Computed values

WMoSe2Te2 (space group Cm) by HSE06+D3 -> computed bandgap 1.36 eV
Ga2Al5N7 (space group No. 12) by GGA-PBEsol -> computed bandgap 2.94 eV
Rh2B, (001) surface slab, about 8 Å thick by GGA-PBEsol -> computed bandgap 0.00 eV
Ti6CN2O3 (space group C2/m), (100) surface, 19.1 Å film by HSE12 -> computed bandgap 0.00 eV
Zn2In2O5 (space group No. 160) by N12 -> computed bandgap 1.24 eV [lab value: Zn2In2O5 (phase not stated): band gap = 2.8 eV (n-type conducting)]
Mn2TiSe4 (space group Cm), (010) surface, 3.5 Å film by HISS -> computed bandgap 2.55 eV
Mn3B4 (space group Immm), (100) surface, 5.8 Å film by HSE03 -> computed bandgap 0.00 eV [lab value: bulk Mn3B4 (Immm): band gap = 0 eV (metallic, no gap)]
CdZn3Se3Te (space group No. 44) by HSE -> computed bandgap 1.47 eV
GaAl4P4As (space group Cm), (010) surface, 5.8 Å film by r²SCAN -> computed bandgap 0.70 eV
MnAu6Ag2 (space group C2/m) by HSE -> computed bandgap 0.00 eV
SrZnSi (space group No. 194) by r²SCAN -> computed bandgap 0.00 eV
Ru4Ir4Co, (100) film, about 8 Å thick (on the ordered crystal's own axes) by HSE -> computed bandgap 0.00 eV
Ga4AlIn5P4Sb6 (space group Cm) by evGW0@r2SCAN -> computed bandgap 0.75 eV
Ca6Mg2O (space group Fm-3m), (111) surface, 11.7 Å film by r²SCAN -> computed bandgap 0.00 eV
LaNbMnGe2 (space group I-4m2) by HSE12 -> computed bandgap 0.00 eV
AlB2-type tantalum diboride (space group No. 191) by LDA (VWN) -> computed bandgap 0.00 eV [lab value: band gap = 0 eV (metallic, no gap)]